Simulation summary

In2GaAlO6 (space group R3, no. 146) by HSE06@PBE => theoretical Eg 3.76 eV
hexagonal GaN by revPBE => theoretical Eg 1.98 eV; vs experiment: band gap 3.39 eV (2H, 300 K)
Cu4Al3 (space group C2/m, no. 12), +2% biaxial strain in the (001) plane, other dimensions held by PBEsol => mean density of states in a window of roughly ±0.2 eV centred on EF 0.273 states/eV per atom, energy relative to the unstrained structure 8.291 meV per atom, average of the two in-plane principal stresses (tension taken as positive) 5.197 GPa
Mn2OSe (space group P-4m2, no. 115), -1% biaxial strain in the (001) plane by PET-OMat-S (machine-learned potential) => energy relative to the unstrained structure 1.593 meV per atom, average of the two in-plane principal stresses (tension taken as positive) 0.737 GPa